DFT results

Formula; Space group; Method; Result
orthorhombic Ti3V3Ni16Si7; Fmm2, no. 42; r2SCAN meta-GGA; E_form -0.61 eV per atom
orthorhombic Sc2Fe2RuAl (100) surface; Cmcm, no. 63; r2SCAN meta-GGA; γ_surf 1.96 J/m²
tetragonal Cu2ThO4; I41/a, no. 88; r2SCAN+U; computed smallest valence-to-conduction band separation at the same k-point 1.81 eV
SrCaTeSe; P4/nmm; r2SCAN+rVV10; computed bandgap 2.02 eV
orthorhombic NaAlSe2 (100) surface; Pna21, no. 33; r2SCAN meta-GGA; ionization potential 5.59 eV
rhombohedral Ag3CrF6; R-3c, no. 167; r2SCAN meta-GGA; E_form -1.94 eV per atom
monoclinic Pd3PtSb4; P2/m, no. 10; r2SCAN meta-GGA; total magnetic moment per atom 0.00 Bohr magnetons per atom
monoclinic Ca5Bi2I4; P2/m, no. 10; r2SCAN+rVV10; "ρ 4.57 g/cc; energy relative to competing phases 50 meV/atom; atomisation energy per atom 3.47 eV per atom"